First-principles data

Ni2Ga2Al [P-3m1] was studied in PET-OMat-S (machine-learned potential), where its average volume per atom equals 13.9 A^3/atom.

Within HSE06, Ca2BiSb2 [Immm] (-2.4% biaxial strain in the (100) plane) is found to have an average volume per atom of 29.7 A^3/atom.

Within SevenNet-l3i5 (machine-learned potential), CaIrAs [P-6m2] is found to have an average volume per atom of 21.3 A^3/atom.

Within HSE06, Ba2Ga4Te5Se3 [Pm] is found to have an average volume per atom of 33.6 A^3/atom.